DFT results

[PBEsol, from the optical spectrum] MgSi3Sr (space group I4mm), wavelength: 300, thickness: 10: ħω_p (Drude) = 6.21 eV
[r2SCAN+rVV10, from the optical spectrum] Y6B7F6 (space group C2/m): ħω_p (Drude) = 1.99 eV
[r2SCAN, from the optical spectrum] CaPtSb (space group Pnma): ħω_p (Drude) = 3.89 eV
[r2SCAN, from the optical spectrum] Li4Sr3Mg13P4 (space group P4/nmm): ħω_p (Drude) = 4.19 eV
[r2SCAN+rVV10, from the optical spectrum] BaGe6K (space group P-6m2), wavelength: 633, thickness: 10: ħω_p (Drude) = 5.73 eV
[r2SCAN+rVV10, from the optical spectrum] Ac2SrTe7 (space group Cmmm): ħω_p (Drude) = 5.06 eV
[r2SCAN, from the optical spectrum] CsTaTe3 (space group P63/mmc), wavelength: 633, thickness: 10: ħω_p (Drude) = 1.04 eV
[PBEsol, from the optical spectrum] As2CuSc (space group P4/nmm), wavelength: 1550, thickness: 10: ħω_p (Drude) = 5.23 eV
[r2SCAN, from the optical spectrum] B30Ba6Na23 (space group P4/mmm), wavelength: 800, thickness: 10: ħω_p (Drude) = 3.61 eV
[r2SCAN+rVV10, from the optical spectrum] Na5O2 (space group R-3m): ħω_p (Drude) = 2.37 eV
[PBEsol, from the optical spectrum] Al3Ca2Zn (space group R-3m), wavelength: 555, thickness: 10: ħω_p (Drude) = 5.97 eV
[r2SCAN, from the optical spectrum] Ag5Cd8Pd3 (space group Pm-3m): ħω_p (Drude) = 8.17 eV